First-principles data

α-cristobalite SiO2(101) with 4.9 single silanols per nm², band of the O-H stretch of weakly hydrogen-bonded OH bonded to Si (the higher in wavenumber of 2 such; 2 modes per cell) at the reacting site before the step Mo(CO)6 → Mo(CO)5* + CO, 1.6 nm² cell by rev-vdW-DF2 => mean bond distance of the stretching bonds 0.976 angstrom